Calculated properties

GGA-PBEsol predicts that ThPb3 [Pm-3m, No. 221] (remark: doubtful) has a D(E) averaged from about 0.2 eV below to about 0.2 eV above EF of 0.846 states/eV per atom and a Fermi velocity averaged over the Fermi surface of 5.491 10⁵ m/s.
GGA-PBE gives Zr2InS3 [P-3m1, No. 164] a D(E) averaged from about 0.2 eV below to about 0.2 eV above EF of 0.477 states/eV per atom.
LDA (VWN) predicts that an ultrathin sheet of TaMoSe4 has a D(E) averaged from about 0.2 eV below to about 0.2 eV above EF of 0.582 states/eV per atom.
GGA-PBEsol gives HfNb5 [P2/m, No. 10] a D(E) averaged from about 0.2 eV below to about 0.2 eV above EF of 1.435 states/eV per atom.
revPBE predicts that TaCu [R-3m, No. 166] has a D(E) averaged from about 0.2 eV below to about 0.2 eV above EF of 0.760 states/eV per atom and a Fermi velocity averaged over the Fermi surface of 5.437 10⁵ m/s.
GGA-PBE predicts that GaVS4 [Cmmm, No. 65] (3 GPa) (remark: doubtful) has a D(E) averaged from about 0.2 eV below to about 0.2 eV above EF of 0.376 states/eV per atom.
GGA-PBEsol gives Pt2Al3 [P-3m1, No. 164] (4 GPa) a D(E) averaged from about 0.2 eV below to about 0.2 eV above EF of 0.174 states/eV per atom.
rSCAN predicts that HfNbCN [P4/mmm] has a D(E) averaged from about 0.2 eV below to about 0.2 eV above EF of 0.359 states/eV per atom and a Fermi velocity averaged over the Fermi surface of 7.850 10⁵ m/s.
GGA-PBEsol predicts that CuSnP2 [I-42d] has a D(E) averaged from about 0.2 eV below to about 0.2 eV above EF of 0.519 states/eV per atom.
revPBE predicts that ordered Ta0.5Nb0.5N [P-6m2, No. 187] (+2% (0001) biaxial strain) has a D(E) averaged from about 0.2 eV below to about 0.2 eV above EF of 0.209 states/eV per atom and a Fermi velocity averaged over the Fermi surface of 4.665 10⁵ m/s.
LDA (VWN) predicts that CoZrH3 [Cmcm] (no spin) has a D(E) averaged from about 0.2 eV below to about 0.2 eV above EF of 0.505 states/eV per atom.
r²SCAN predicts that NiAs-type ScTe (relaxed from the NiAs structure type) has a D(E) averaged from about 0.2 eV below to about 0.2 eV above EF of 0.688 states/eV per atom and a Fermi velocity averaged over the Fermi surface of 3.793 10⁵ m/s.
GGA-PBE predicts that PtPdNi2Ge4 [Pm, No. 6] (uniaxial strain ε = -3% along [001]) has a D(E) averaged from about 0.2 eV below to about 0.2 eV above EF of 0.286 states/eV per atom, a ΔE vs. the undeformed cell of 4.999 meV atom⁻¹ and an axial stress under uniaxial loading (tensile positive) of -3.415 GPa.
GGA-PBEsol predicts that an ultrathin sheet of ZrSnSe4 has a D(E) averaged from about 0.2 eV below to about 0.2 eV above EF of 0.215 states/eV per atom.
GGA-PBE predicts that TaW [Cmmm] has a D(E) averaged from about 0.2 eV below to about 0.2 eV above EF of 0.766 states/eV per atom, a Fermi velocity averaged over the Fermi surface of 6.241 10⁵ m/s, a Voigt–Reuss–Hill shear modulus of 75.91 GPa, an E_Hill of 206.5 GPa, a Poisson's ratio from the Hill-averaged bulk and shear moduli of 0.360 and a longitudinal sound velocity vl (polycrystalline) of 4.425 km s⁻¹.
GGA-PBE gives B2 NiAl [Pm-3m] (+2% uniaxial strain along [111], other dimensions held) a D(E) averaged from about 0.2 eV below to about 0.2 eV above EF of 0.430 states/eV per atom, a Fermi velocity averaged over the Fermi surface of 6.892 10⁵ m/s, a ΔE vs. the undeformed cell of 4.503 meV atom⁻¹ and an axial stress under uniaxial loading (tensile positive) of 5.866 GPa.